crystal	space group	system	method	remark	substitutional energy [eV]
Bi2STeI2	-	Br incorporated on the I sublattice (site 2 of 2) in a sheet, 1 in 12	HSE06 hybrid DFT	doubtful: it includes the strain energy of another functional's geometry	-0.3
MgNi2SbO6	R3	Cd incorporated on the Ni sublattice (site 2 of 2), 1 in 8	GGA-PBEsol	-	-0.1
SiSn	I-4	Pb substituting for Si (next to 4 Si), 1 in 15	r2SCAN+rVV10	doubtful: it includes the strain energy of another functional's geometry	0.8
Mg4Pd2Ag3	P-3m1	Cd substituting for Mg (next to 7 Ag, 4 Mg and 3 Pd), 1 in 16	HSE06 hybrid DFT	-	0.3
Sn5O6	P21/c	F substituting for O (site 2 of 3), 1 in 24	HSE06 hybrid DFT	doubtful: it includes the strain energy of another functional's geometry	0.4
La2Pd3ZnSn4	C222	Sb incorporated on the Sn sublattice (site 1 of 3), 1 in 12	SG4	-	0.1
Mg2YSi2	P2/m	Sn incorporated on the Si sublattice, 1 in 12	HSE06 hybrid DFT	doubtful: it includes the strain energy of another functional's geometry	0.5
Y5Ge3	P6_3/mcm	Bi incorporated on the Y sublattice (8-fold site), 1 in 20	r2SCAN meta-GGA	-	1.9
Y5Si3	Fmmm	Ge incorporated on the Si sublattice (10-fold site), 1 in 12	optB88-vdW	doubtful: it includes the strain energy of another functional's geometry	-0.4
Pb3Zr2TiO9	Cm	Bi incorporated on the Pb sublattice (7-fold site), 1 in 9	SCAN+rVV10	doubtful: it includes the strain energy of another functional's geometry	2.1
FePdNi2N	P4/mmm	Al incorporated on the Fe sublattice, 1 in 6	r2SCAN meta-GGA	-	-1.2
NiWO4	P2/c	Ga incorporated on the W sublattice, 1 in 4	SOGGA	not the ground state; doubtful: it includes the strain energy of another functional's geometry	3.9